Simulation summary

SbAsS<sub>2</sub>F<sub>2</sub> in Pmn2<sub>1</sub> / SevenNet-l3i5+D3(BJ) (machine-learned potential) (remark: doubtful: it relaxed to a cell whose proportions differ from the given one's by over 8%) / enthalpy of formation -1.1 eV/atom
Hg<sub>4</sub>SnSe<sub>5</sub> in I4/mmm / mBEEF / enthalpy of formation -0.1 eV/atom
Sr<sub>2</sub>Ir<sub>2</sub>GaGe in P4mm / DFT-LDA (remark: doubtful: it includes the strain energy of another functional's geometry) / enthalpy of formation -0.6 eV/atom
MgPtP in P-6m2 / optB88-vdW / enthalpy of formation -0.6 eV/atom